Calculations on an antiparallel bilayer of CdI2-type ZnI2 sliding from AbC AcB to AbC BaC stacking (sites lettered from the bottom, anions in capitals) with optB86b-vdW (remark: not checked against measurements; sensitive to the choice of valence shells) yield an EDW (shear wall, FK model) of 0.422 eV/nm, a line energy of a tensile domain wall in the Frenkel-Kontorova model of 0.768 eV/nm and a tensile soliton width (Frenkel-Kontorova model) of 5.22 nm.